ordered Mg₀.₅Zn₀.₅O [#3], point defect Ga(Zn) (site 3 of 4), 25% Ga / PBE+D3(BJ) / calculated widest gap near the Fermi level: 1.425 eV / calculated gap between filled and empty levels: 0.000 eV [expt.: Mg0.5Zn0.5O (alloy): band gap 4.5 eV (film)]
ordered TiSi₀.₅Ge₀.₅ [#187], (0 1 0) face, 3.5 Å film / revPBE / work function: 4.29 eV
Ge₂NbSi₂Ti [#5], point defect W(Nb), 25% W / DFT-r2SCAN / density of states within about 0.4 eV of the Fermi level: 0.319 states/eV per atom
LiSbTe₂ [#164], (10-10) face, 11.1 Å film / DFT-HSE06 / calculated smallest direct gap: 1.388 eV